Calculated properties

We ran HSE06 + spin-orbit coupling on holes in TiBa2OF6 in Cc, No. 9 and found that its S (600 K, doping 1e+18 cm⁻³) is 753 uV/K, its S (600 K, doping 1e+19 cm⁻³) is 555 uV/K, its S (600 K, doping 1e+20 cm⁻³) is 356 uV/K and its S (600 K, doping 1e+21 cm⁻³) is 158 uV/K.